First-principles data

When K<sub>3</sub>Ag<sub>3</sub>As<sub>2</sub> [R-3m, rhombohedral] is calculated with PET-OMat-S (machine-learned potential), the heat of formation is -0.4 eV atom⁻¹. We ran hybrid DFT (HSE06) on SrMg<sub>2</sub>Pd [Cmcm, orthorhombic] and found that its theoretical electronic band gap is 0.0 eV. When TiMoCo<sub>8</sub>Al<sub>2</sub> [P3m1, trigonal] is calculated with DFT (r2SCAN) (remark: doubtful; without LO-TO splitting), the highest phonon wavenumber at q = 0 (without LO–TO splitting) is 384 cm^-1. When SiH<sub>4</sub> [C2/c, monoclinic] (at p = 8 GPa) is calculated with HSE06+D3, the strong optical absorption onset E<sub>onset</sub> at 10 μm⁻¹ is 6.982 eV, the reflectivity R(λ = 589 nm) is 9.602 %, the refractive index at 589 nm is 1.898, the optical extinction coefficient at a wavelength of 589 nm is 0.000, the refractive index at 193 nm is 2.501 and the optical extinction coefficient at a wavelength of 193 nm is 0.038. When TaCuAl [Imma, orthorhombic] is calculated with r2SCAN+rVV10, the heat of formation is -0.3 eV atom⁻¹. When TiSi [Cmmm, orthorhombic] (under uniaxial strain of +1% in the [001] direction) is calculated with MACE-MPA-0 (machine-learned potential), the total energy per atom referenced to zero strain is 0.510 meV per atom and the uniaxial stress (tension positive) is 1.114 GPa. We ran DFT (PBEsol) on CoCu [Pm-3m] and found that its heat of formation is 0.3 eV atom⁻¹. We ran DFT (PBEsol) on Pt<sub>5</sub>Ni<sub>4</sub>Co [P4/mmm, tetragonal] (+1.8% shear, axes [110] and [001]) and found that its magnetic moment is 0.6 μB per atom. We ran DFT (r2SCAN) on Fe<sub>6</sub>Co<sub>5</sub>Ni [Immm, orthorhombic] and found that its heat of formation is -0.2 eV atom⁻¹. We ran DFT (r2SCAN) on Sr<sub>3</sub>Hg<sub>2</sub>P<sub>4</sub> [C2/m, monoclinic] (+3% biaxial strain parallel to (010), zero out-of-plane strain) and found that its mean nearest-neighbor separation is 2.733 Å, its shortest P nearest-neighbour distance is 2.249 Å and its maximum distance from P to its first-shell neighbors is 3.267 Å. When CoNi2Ga3 [P4/mmm] is calculated with DFT (LDA), the density of states within about 0.2 eV of the Fermi energy is 0.535 states/eV per atom. We ran rev-vdW-DF2 on WV<sub>3</sub>S<sub>4</sub>Se<sub>2</sub>Te<sub>2</sub> [P3m1, trigonal] and found that its magnetic moment is 0.2 μB per atom.